Calculated properties

Task: estimate the RPBE result for a single Ag adatom at an A step (with a square microfacet) of Os(0001) (remark: the same calculation in r2SCAN+rVV10 missed its lab check on metal adatoms).
Answer: step-foot adsorption energy, E_ads = E(slab+atom) − E(slab) − E(atom) -2.668 eV

Task: estimate the DFT (PBEsol) result for a single Sb atom adsorbed at an A-type, square-microfaceted step of Ru(0001) (remark: not checked against measurements).
Answer: step-foot adsorption energy, E_ads = E(slab+atom) − E(slab) − E(atom) -5.948 eV

Q: What does r²SCAN+rVV10 give for a single Mn adatom at a triangular-microfacet step edge (B step) on the (111) face of Ag (remark: this method missed its lab check on metal adatoms)?
A: The step-foot adsorption energy, E_ads = E(slab+atom) − E(slab) − E(atom) is -2.794 eV.

Task: estimate the r²SCAN+rVV10 result for a single In adatom at an A step (with a square microfacet) of Au(111) (remark: this method missed its lab check on metal adatoms).
Answer: step-foot adsorption energy, E_ads = E(slab+atom) − E(slab) − E(atom) -3.611 eV